{"formula": "AgGaSi3H2Br2Cl", "sg": "P-1, No. 2", "case": "carriers: holes", "xc": "HSE06", "remark": "or more", "hole mass in HSE06, in the heaviest direction [mₑ]": 50}
{"formula": "Ba26MgO27", "sg": "R3m", "xc": "r²SCAN0", "computed band gap [eV]": 4.41}
{"formula": "titanium niobium iridium boride (TiNbIr2B5)", "sg": "P-3m1, No. 164", "xc": "r2SCAN", "net magnetic moment [μB/atom]": 0.00}
{"formula": "W2MoGeSi5", "sg": "Fmm2", "case": "interstitial H", "xc": "r2SCAN", "remark": "in a cell of 27 atoms", "binding energy of one added H atom [eV]": -1.42, "volume that one added H atom takes up [Å³]": 3.1}
{"formula": "thallium scandium indium selenide (Tl3ScIn2Se6)", "sg": "C2/m, No. 12", "xc": "HSE06", "computed band gap [eV]": 0.30}
{"formula": "GaF3 (gallium fluoride)", "sg": "R-3c, No. 167", "xc": "r²SCAN+rVV10", "net magnetic moment [μB/atom]": 0.00}
{"formula": "Cu16Cd8GeSi8Te7S24(11-1)", "sg": "Cm, No. 8", "xc": "r2SCAN", "surface energy [J/m2]": 0.42}
{"formula": "V3FePt2", "sg": "P4/mmm", "xc": "r2SCAN", "formation energy [eV/atom]": -0.37}
{"formula": "iron nickel silicide (FeNiSi2)", "sg": "P21, No. 4", "xc": "r2SCAN", "volume [Å³/atom]": 10.8}
{"formula": "Ta-Ga-Al compound Ta2Ga5Al", "sg": "I-4m2, No. 119", "xc": "r²SCAN+rVV10", "volume [Å³/atom]": 15.5}
{"formula": "CuIn3P2Te2", "sg": "P-4m2, No. 115", "xc": "r²SCAN+rVV10", "density [g/cm³]": 5.46, "energy above competing phases [meV/atom]": 12, "cohesive energy [eV/atom]": 3.35}
{"formula": "LuCuHfS4", "sg": "P4122", "xc": "HSE06", "computed least direct gap [eV]": 1.09, "computed band gap with spin-orbit coupling [eV]": 1.07}
{"formula": "KCa4P2I3", "sg": "R-3m, No. 166", "xc": "HSE06", "computed band gap [eV]": 2.58}
{"formula": "Sr4Cd2As2Se3(0001)", "sg": "P-3m1, No. 164", "xc": "r²SCAN+rVV10", "surface energy [J/m2]": 0.66}
{"formula": "GaAl2P3", "sg": "Cmc21", "xc": "r2SCAN", "net magnetic moment [μB/atom]": 0.00}
{"formula": "Ba2PdGeSi2", "sg": "P21, No. 4", "xc": "r²SCAN+rVV10", "net magnetic moment [μB/atom]": 0.00}